## WMoS₂Se₂ in Pm, (001) plane strained biaxially by +3%
GFN1-xTB (tight binding) results
harmonic mean of the directional hole effective masses: 0.520 m0
strain energy: 18.77 meV per atom
average in-plane stress (σxx + σyy)/2 (tensile > 0): 5.295 GPa

## 8H-carborundum in P6₃mc
PBE+D3(BJ) results
harmonic mean of the directional hole effective masses: 0.630 m0
experiment: SiC (4H, P63mc): hole mass 1 m_e (density-of-states)

## ZrTi₃O₈ in C222, -1% strain applied along the [001] axis
GFN1-xTB (tight binding) results
remark: doubtful
harmonic mean of the directional hole effective masses: 3.684 m0

## Sr₂ZrHfO₆ in Amm2
DFT (PBEsol) results
remark: doubtful
harmonic mean of the directional hole effective masses: 1.314 m0